Task: estimate the r2SCAN+rVV10 result for monoclinic ClHoO$_3$Ti (C2/m).
Answer: mass density 5.64 g/cc and energy above the convex hull of competing phases -20 meV/atom

Task: estimate the r2SCAN+U result for LuO$_3$V perovskite.
Answer: mass density 8.31 g/cc and energy above the convex hull of competing phases -21 meV/atom